Relaxed structures from a DFT study of the gas-phase abstraction Zn(C2H5)2 + NH2 → Zn(C2H4)(C2H5) + NH3

They can include metastable forms and fragments. Learned potentials proposed many of the starting structures.

The products' complex (4 C, 12 H, 1 N and 1 Zn atoms, doublet), relaxed in ωB97X-D3(BJ):
18
pbc="F F F"
Zn -0.297 -0.229 0.453
C -0.912 -2.131 1.057
H -0.125 -2.887 0.945
H -1.377 -2.108 2.05
C -1.724 -1.796 -0.095
H -1.504 -2.239 -1.074
H 1.146 -1.651 -1.446
H -2.753 -1.446 0.044
C -0.148 1.726 0.744
H 0.254 1.924 1.754
H -1.16 2.169 0.745
C 0.72 2.446 -0.298
H 1.762 2.076 -0.293
H 0.335 2.303 -1.325
H 0.78 3.538 -0.135
N 1.338 -0.778 -0.969
H 2.23 -0.87 -0.493
H 1.437 -0.046 -1.665
